Simulation summary

formula, space group, case, method, result, experimental value
triclinic Tl2Ti2F9, P1, -, r2SCAN+U, density 5.20 g/cm³; energy above competing phases 51 meV/atom, -
rhombohedral Sc2Ta6Be2C9, R-3m, -, r2SCAN, density 10.61 g/cm³; energy above competing phases 84 meV/atom; cohesive energy 7.58 eV/atom; states at Fermi level 0.27 per eV per atom, -
trigonal Co2AlSi2, P-3m1, no spin, r2SCAN, density 5.53 g/cm³; cohesive energy 4.94 eV/atom; states at Fermi level 0.258 per eV per atom, -
La2CuO4, Cmce, -, r2SCAN, density 7.07 g/cm³; energy above competing phases 25 meV/atom; cohesive energy 6.15 eV/atom, "density = 7.03 g/cm³ (single crystal, annealed in N2)"
trigonal K2IrTa2O9, P-3m1, -, r2SCAN, density 7.11 g/cm³; cohesive energy 5.81 eV/atom; states at Fermi level 0.093 per eV per atom, -
tetragonal CuPO3, I-4m2, -, PBE, density 1.95 g/cm³; cohesive energy 4.82 eV/atom, -
Pt2B, P-3m1, -, PBE, density 16.56 g/cm³; cohesive energy 5.94 eV/atom; states at Fermi level 0.32 per eV per atom, -
tridymite-type AlPO4, P63mc, -, r2SCAN, density 1.93 g/cm³; energy above competing phases 24 meV/atom; cohesive energy 5.89 eV/atom, "AlPO4 (trigonal, P3121): density = 2.56 g/cm³ (single crystal, 298 K)"